crystal; space group; theory; remark; formation energy [eV per atom]
Sc₃Mn₂IrSnGe₂; Amm2; PET-OMat-S (machine-learned potential); -; -0.59
Pb₆S₅Te; C2/m; AM05; doubtful: it includes the strain energy of another functional's geometry; -0.52
Cu₂ZnGa₂S₅; Cm; r2SCAN; -; -0.76
Ba₆FeCoC₈; P1̄; PBEsol; -; 0.05
zeta-Ti₄N₃; -; optPBE-vdW; doubtful: it includes the strain energy of another functional's geometry; -1.67
Y₆RuSb₂; P6̄2m; PET-MAD-S 1.6 (machine-learned potential); -; -0.82
K₂RhF₆; P3̄m1; r2SCAN; -; -2.46
ordered Mg₀.₈Zn₀.₂Se; R3m; SCAN; doubtful: it includes the strain energy of another functional's geometry; -1.30